Q: What does rev-vdW-DF2 give for WO2Cl2(ads) → WO2Cl(ads) + Cl(ads) on tetragonal WSi2(112) (Si termination, Si precoverage 14.5 nm⁻²) (lateral cell area: 1.24 nm²) (remark: the search may have missed a lower arrangement of the layer)?
A: The r(W···Cl) of the scissile bond in the transition structure is 2.92 Å, the imaginary frequency of the transition state (magnitude, rigid slab) is 32 cm⁻¹, the total net Bader charge of the adsorbed species in the TS geometry is -2.31 e and the change in forward activation energy on including zero-point energy is -0.01 eV.